Simulation summary

At the HSE level, K2 Nd1 Se4 Tb1 [No. 10] (remark: 4f levels left out) shows a computed bandgap of 2.63 eV. According to r²SCAN, BiBO3 [R-3c] has a computed bandgap of 3.01 eV. According to r²SCAN, Y2Fe2Al [Immm] has a computed bandgap of 0.00 eV. According to HSE, Ga3 Rb1 S5 [No. 14] has a computed bandgap of 3.78 eV.